Computed values

beryllium scandium aluminum oxide (BeScAlO4) [Pnma] by HSE -> calculated bandgap 6.35 eV
GdAg7CdSn3Te4Se8 [P1] by HSE -> calculated bandgap 0.59 eV
barium zirconium oxide (Ba4Zr4O11) [P4/mmm] by r²SCAN -> calculated bandgap 0.00 eV
Re10OsC3N2 [P-6m2] by r²SCAN -> shear modulus 252 GPa, elastic modulus 631 GPa
barium copper antimonide (BaCuSb) [P6_3/mmc], (10-11) surface plane by r²SCAN -> γ_surf 0.66 J/m2
sodium magnesium chloride (Na2MgCl4) [Imma], (0 1 0) surface plane by r²SCAN+rVV10 -> γ_surf 0.34 J/m2
HgCdIn6Ge6Sb2O28 [C2/m], O vacancy by a hydrogen-like model (on r²SCAN's band mass) (remark: a hydrogen-like estimate) -> ΔE between deepest V_anion level and nearest band edge (HSE06) 0.01 eV, HSE06 donor charge transition level below the conduction band minimum 0.00 eV
Li2Sr3GeSe2 [P-3m1] by r²SCAN -> net magnetization 0.00 μ_B/atom
CsBa4Si5 [Cmcm] by r²SCAN+rVV10 -> ΔHf -0.45 eV/atom
lead cadmium sulfide (Pb2CdS3) [Pnma] by DD-r²SCANH with spin-orbit coupling -> smallest vertical gap relative to the band gap Eg, both from DD-r2SCANH 0.00 eV
zirconium titanium molybdenum oxide (ZrTi4MoO13) [C2/m] by r²SCAN+rVV10 -> atomic volume 12.0 Å3/atom
Pt4Ga2AlGe [Pmn21], (001) surface, slab: large by BEEF-vdW, on RPBE's structures -> BEEF-vdW adsorption energy of CO -0.62 eV
Al7As4PS3 [Pmc21] by HSE -> calculated smallest direct band-gap energy Eg,dir 3.13 eV, calculated band-gap energy (incl. SOC) 2.85 eV
gallium aluminum oxide (GaAlO3) [R32] by HSE -> atomic volume 9.0 Å3/atom
La3AuN [Pnma] by r²SCAN -> shear modulus 27 GPa, elastic modulus 73 GPa
cesium scandium nitride (CsSc16N16) [P-42m] by r²SCAN -> atomic volume 13.4 Å3/atom